Calculated properties

low-cristobalite SiO2(101) with 4.9 F per nm², etch step (*O)2SiF2 + F(g) → (*O)SiF3 + *O• (F• breaking the Si-O back bond, from the Si side; once the site has reacted with 1 HF), simulation cell with a 1.63 nm² cross-section parallel to the surface; r2SCAN+rVV10; r(Si–F) for the newly formed bond, product: 1.57 Å
(2×1)-reconstructed Si(100) carrying one F on every dimer atom, etch step (*Si)SiF3 + F2(g) → *SiF + SiF4(g) (F2 breaking the last Si-Si back bond; once the site has reacted with 2 F2; Ge in place of one of the site's Si neighbours), simulation cell with a 1.18 nm² cross-section parallel to the surface; r2SCAN+rVV10; r(Si–F) for the newly formed bond, product: 1.61 Å
(0001) face of beta-Si3N4 carrying 6.0 NH2 and 6.0 NH groups per square nanometer, etch step (*N)2(*NH)SiF + HF(g) → (*N)2SiF2···*NH2 (HF adding across the Si-N back bond (to *NH); biaxially strained by -2%), computational cell spanning 1.44 nm² in the surface plane; r2SCAN+rVV10; length of the new silicon–fluorine bond in the reaction product: 1.70 Å; length of the new nitrogen–hydrogen bond in the reaction product: 1.05 Å